DFT results

crystal	symmetry	case	method	remark	result
surface reaction CH3CH2CH2_ads → CH3CH2CH_ads + H_ads on single-crystal Ni(111)	-	-	harmonic transition-state theory on optB88-vdW//rev-vdW-DF2	the same calculation in rev-vdW-DF2 missed its lab check on barriers	log₁₀ of the forward rate constant k_f (s⁻¹) at 200 °C 9.5; log₁₀ of the forward rate constant k_f (s⁻¹) at 300 °C 10.2; log₁₀ of the forward rate constant k_f (s⁻¹) at 400 °C 10.6; log10 of the reverse rate constant in s⁻¹ at 300 °C, per site at unit coverages 7.2
AlCu	C2/m	off-stoichiometric, +0.2 at.% Al, cell angle beta = 125 deg	RPBE + dilute-defect thermodynamics	the same calculation in r2SCAN missed its lab check on diffusion in compounds; a lower path may exist	effective activation energy for diffusion along c via the Al antisite-vacancy pair at 300 °C (formation + migration) 1.16 eV; effective activation energy for diffusion along c via the Cu antisite-vacancy pair at 300 °C (formation + migration) 3.18 eV
gaseous Hf(NMe2)4(C2H4)	-	-	PBE0-D3(BJ)	-	molecular dipole moment 0.18 D; HOMO energy, E_HOMO -5.78 eV; computed energy difference between the LUMO and the HOMO 5.50 eV; zero-point vibrational energy (ZPVE) 989.9 kJ/mol; absolute entropy at 298 K (standard state) 721 J/(mol K); wavenumber of the strongest IR-active mode in the harmonic approximation 2960 cm⁻¹
Mo(110) surface with a 1/2 ML (2×1) oxygen overlayer in threefold sites	-	Cl atom (bonded to 3 Mo of the surface) of adsorbed atomic Cl, adsorption density 0.89 nm⁻²	PBEsol ΔSCF on r2SCAN+rVV10 geometries	not checked against measurements	Cl 2p3/2 binding energy shift relative to Cl bonded to H in gas-phase HCl (work function of the adsorbate-free surface added) -3.23 eV
amorphous InGaZnO4 (cooled at 270 K/ps)	-	In atom (bonded to 4 O; to 5 O without the defect; 3.31 Å from the defect) at interstitial H (charge -1; as H on metal; nearest metals Ga at 1.7 Å, In at 2.0 Å, In at 2.7 Å, Ga at 3.1 Å and Ga at 3.1 Å)	r²SCAN	such values missed their lab check, which had only other elements; a learned potential made the glass; usually not the lowest form at this charge	C_Q (e²qQ/h) of ¹¹⁵In 294 MHz; electric field gradient asymmetry parameter 0.57
gas-phase reaction BCl3 + (CH3)2NNH2 → BCl2NHN(CH3)2 + HCl	-	-	r2SCAN-D4//ωB97X-D3(BJ)	the same calculation in ωB97M-V missed its lab check on activation energies	singlet TS enthalpy relative to isolated reactants (T = 298 K) -2.5 kJ/mol
intact Al–O bond near the amorphous HfO2/amorphous Al2O3 interface	-	1.3 Å into the amorphous Al2O3 from interface 1, total charge 0, reaction: Al-O + H2 → Al-H + H-O	r²SCAN	one path at one site in one model; the bonds that change differ from those named; not checked against measurements	E_a (forward) 1.33 eV; reverse barrier 0.35 eV; E_FS − E_IS 0.99 eV
θ-TaN	-	O-on-N substitution	GGA-PBEsol	not checked against measurements	lowest eigenvalue of the elastic dipole tensor (positive for lattice expansion) -0.3 eV; second-largest principal component of the elastic dipole tensor (positive if the defect expands the lattice) -0.3 eV; largest eigenvalue of the defect force-dipole tensor (positive when the defect expands the lattice) 2.8 eV
4H-SiC (P63mc) with a substitutional As concentration of 1.3×10²¹/cm³ (2.78% of C lattice sites)	-	periodically repeated neutral dopants, h site coordinated by 4 Si, r2SCAN lattice constants of the pristine host, site symmetry 3m, no SOC	HSE06 on r2SCAN geometries	not checked against measurements; another form is close in energy, and other methods may prefer it	Fermi energy E_F above the conduction-band minimum (CBM) 0.342 eV
Ti_Cu substitutional defect in amorphous Cu50Ta50	-	mean of the per-site values	PBEsol on r2SCAN geometries	not checked against measurements; a learned potential made the glass; only 2 sites gave a value	E_sub (vs. bulk Ti and bulk Cu) 0.17 eV
aqueous reaction of the OH⁻ ion with Zr(OH)3-NHZr(OH)3 (a model cluster for the oxidised surface of zirconium nitride) that breaks the Zr–N bond	-	3 additional explicit water molecules, 1 M etchant, hydrolysis	PBE0-D3(BJ)/SMD//B3LYP-D4	this method missed its lab check; no saddle was found, so a constrained structure stands in for it; includes the metal's uptake of water; the metal may hold too few waters; forms with a further bridge, which can be much lower, were left out	transition-state Gibbs energy with respect to the separated reactants (Zr–N scission, 25 °C) -93.0 kJ/mol
a-GaZnO (Ga:Zn = 5:1)	-	O atom (neighbours Ga at 1.82 Å (which has 4 O), Ga at 1.88 Å (3 O), Zn at 2.18 Å (5 O); 2.97 Å from the defect) at an O vacancy holding one H (charge 0; as H on metal; the missing O was bonded to 3 Ga; nearest metals Ga at 1.5 Å, Ga at 1.8 Å, Ga at 2.1 Å, Ga at 3.2 Å and Ga at 3.7 Å)	r²SCAN	a learned potential made the glass; this form is never the stable one in HSE06	spin-up minus spin-down s-electron count in the atomic PAW sphere 0.007 electrons; atomic p spin population (PAW sphere) 0.054 electrons
hydroxylated α-Al2O3(0001), with 15.3 bridging OH per nm²	-	ordered monolayer of the silanetriol C4H12O3Si (O-H* + R-Si(OH)3 → O-Si(OH)2R* + H2O, R = butyl), 5.11 molecules per nm², 1 per cell	r2SCAN+rVV10 on rev-vdW-DF2 geometries	this kind of calculation missed its lab check; such changes were mostly too negative; the silanes aren't cross-linked	WF shift vs. uncoated substrate (flat-band vacuum-level step) 1.02 eV
the gas-phase dissociation BF2(OH) → BF(OH) + F	-	-	B2GP-PLYP-D3(BJ)//ωB97X-D3(BJ)	not checked against measurements	BDE at 0 K 7.19 eV
PtLuSi	Pnma	geometry optimized at the r²SCAN level, axis convention b < a < c	r2SCAN + Boltzmann transport with a constant mean free path	this method missed its lab check; so anisotropic that a polycrystal's value can lie far from the mean	Hall carrier density at 295 K from the absolute value of the average Hall coefficient 2.43 ×10²² cm⁻³; Hall mobility at 295 K normalized to a 1 nm mean free path 1.52 cm² V⁻¹ s⁻¹
initially unpassivated palladium (111) surface with hydrogen adsorbed to an areal density of 3.8 atoms/nm²	-	reaction 1/2 H2(g) → H(surface), 0.79 nm² slab cell	rev-vdW-DF2//r2SCAN+rVV10	r2SCAN+rVV10 missed its lab check; its electronic state is in doubt; r2SCAN+rVV10's magnetism here may be an artefact	mean energy of reaction for building up this coverage from zero -0.54 eV; incremental reaction energy, averaged from 1.3 per nm² up to this coverage -0.54 eV
gas-phase negative ion formation via e⁻ + BrCN → CBr⁻ + N	-	parent molecule: cyanogen bromide	ωB97M-V//ωB97X-D3(BJ)	not checked against measurements	thermochemical threshold at 0 K 6.64 eV
gas-phase dissociative ionization e⁻ + Hacnac → CH3NHC(CH3)CHCO⁺ + CH3 + 2 e⁻	-	parent molecule: 4-methylamino-3-penten-2-one	ωB97M-V//ωB97X-D3(BJ)	-	thermochemical threshold at 0 K 9.09 eV
a-TiO2 slab with 4.1 surface OH per nm²	-	reaction HfCp(OMe)3 → Hf(C5H5)(OMe)2* + OMe* (HfCp(OMe)3 = (cyclopentadienyl)trimethoxohafnium), in-plane cell area 1.46 nm², pressure of the gas 10 Pa	transition-state theory on rev-vdW-DF2//r2SCAN+rVV10	this method missed its lab check on sticking probabilities; one patch of a glass that a learned potential made; the product can fall back, so it assumes a further step that takes 1 s; the saddle may be that of another motion; with estimated vibrations	log10 of the site-normalized net reaction rate in s⁻¹ at 150 °C, with competing channels neglected -3.8; log10 of the site-normalized net reaction rate in s⁻¹ at 250 °C, with competing channels neglected -6.0; log10 of the site-normalized net reaction rate in s⁻¹ at 350 °C, with competing channels neglected -8.1; log10 of the site-normalized net reaction rate in s⁻¹ at 450 °C, with competing channels neglected -9.6
N at the Mo(001)/TiN(001) coincidence interface	-	interfacial solute density of one atom per 0.79 nm², 8:9 surface cells in coincidence at 45°, TiN side strained by -0.7% and -0.7%	r²SCAN	this method missed its lab check; an idealized interface, with no sites tried inside the TiN	ΔW_sep per solute atom (Rice-Wang), solute on the TiN fracture surface, negative for embrittlement 2.38 eV; change in interfacial work of separation ΔW_sep per area, solute on the TiN side after fracture 0.48 J/m²
bare NiAl(110)	-	O atom (bonded to C, and to 2 Al of the surface) of intact adsorbed acetone, coverage 1.08 per nm²	PBEsol ΔSCF on r2SCAN+rVV10 geometries	not checked against measurements	core-level O 1s binding-energy shift (relative to O bonded to C in gaseous acetone, after adding the adsorbate-free surface's work function) -1.71 eV
hydroxylated monoclinic ZrO2(-111), with 4.5 bridging OH per nm², carrying the product of Mo(CO)6 → Mo(CO)5* + CO	-	reaction Mo(CO)5* + H2 → Mo(CO)5(H2) (which leaves the surface), 1.33 nm² cell, gas at 10 Pa	transition-state theory on HSE06-D3(BJ)//r2SCAN+rVV10	not checked against measurements	log10 of the site-normalized net reaction rate in s⁻¹ at 150 °C, with competing channels neglected -7.6; log10 of the site-normalized net reaction rate in s⁻¹ at 250 °C, with competing channels neglected -5.3; log10 of the site-normalized net reaction rate in s⁻¹ at 350 °C, with competing channels neglected -3.9; log10 of the site-normalized net reaction rate in s⁻¹ at 450 °C, with competing channels neglected -2.9
Sb-substituted wurtzite AlN (25% cation-site substitution)	-	no applied stress, one SQS realization with cell contents Al36Sb12N48	r2SCAN+rVV10	-	piezoelectrically stiffened longitudinal sound velocity along the c axis 8.15 km s⁻¹
one Pd atom on free-standing graphene with a divacancy whose 4 rim atoms are replaced by O	-	where it lands, in a periodic sheet of 70 atoms	r2SCAN+rVV10	-	Φ (atom side) 3.76 eV
neutral H loss channel in DEA to gaseous CH3CHF2 leaving CHF2CH2⁻ as a loosely bound complex	-	parent molecule: 1,1-difluoroethane	r2SCAN-D4//ωB97X-D3(BJ)	not checked against measurements	thermochemical threshold at 0 K 2.57 eV
gaseous CrI	-	name: chromium monoiodide	r2SCAN-D4//ωB97X-D3(BJ)	not checked against measurements; a ground state's spin is unsure	adiabatic electron affinity 1.45 eV
amorphous SiO2 with 4.1 OH per nm²	-	surface O atom (bonded to Si, and to Al of the adsorbate; 0.6 Å below the adsorbate-free surface's top heavy atom; one of 2 alike) beside the adsorbed product of the step O-H* + O-AlMeCl* → (O)2AlCl* + CH4 (earlier: AlMe2Cl monomer binds at O-H and loses Me as CH4), coverage 0.69 per nm²	r2SCAN ΔSCF on r2SCAN+rVV10 geometries	its lab check passed, but had no case like this; one small patch, and a learned potential made the glass; the surface is metastable, as it has a lower form; the product may have lower forms	O 1s core-level binding energy (CLBE, from the surface's pre-adsorption vacuum level, aligned to one measured peak) 537.12 eV; O 1s BE shift from the substrate signal -1.09 eV; ΔBE_initial(O 1s) vs. substrate peak -1.11 eV; O 1s XPS shift due to final-state effects, measured from the substrate's own peak 0.02 eV
single interstitial Rh atom in a-Ni60Nb40	-	relaxed from the largest voids, site-averaged	r²SCAN	this method missed its lab check; a learned potential made the glass; other atoms move most in some hops; single hops understate the barrier to diffusion	smallest single-jump activation barrier 1.28 eV
gas-phase dissociation SiMeCl → SiCl + CH3	-	-	ωB97M-V//ωB97X-D3(BJ)	not checked against measurements	BDE at 0 K 3.20 eV
Si2N2O in non-crystalline form	-	reaction Si-O + H2O → Si-OH + H-O of one molecule with one Si-O bond, one bond selected for low E_TS, r = 1.63 Å, θ(Si–O–Si) = 120°, nearest neighbors of attacked Si: 3 O and 1 N, of leaving O: 2 Si	transition-state theory on r2SCAN+rVV10	not checked against measurements; a learned potential made the glass; the attacked bond doesn't fully break; no tunnelling or back reaction	base-10 logarithm of the ZPE-inclusive rate prefactor in s⁻¹ at 25 °C 14.7; log10 rate coefficient (s⁻¹, molecule already at the bond, 400 °C) 9.6; log10 of the number of reactions per bond per second at 400 °C when equilibrated with the gas at 1 bar 6.0; base-10 logarithm of the ZPE-inclusive rate prefactor in s⁻¹ at 400 °C 13.7; log10 rate coefficient (s⁻¹, molecule already at the bond, 900 °C) 11.0; log10 of the number of reactions per bond per second at 900 °C when equilibrated with the gas at 1 bar 5.7
a-GaZnO (Ga:Zn = 1:2)	-	O atom (bonded to 1 Ga and 2 Zn at 1.83 to 2.01 Å), pristine, quenched model 2	LAK on r2SCAN geometries	such values missed their lab check; a learned potential made the glass	¹⁷O quadrupolar coupling constant C_Q 3.70 MHz
oxygen vacancy with incorporated hydrogen near the interface between amorphous Al2O3 and the amorphous InGaZnO4 beneath it	-	0.6 angstroms inside the Al2O3 (amorphous) from interface 1	TASK	one site in one model; shallow levels aren't counted; the passivant doesn't stay bonded at the defect; its depth differs with its charge	stable charge state at the a-InGaZnO4 VBM 3 e; stable charge q with the Fermi energy at the amorphous InGaZnO4 conduction-band edge 1 e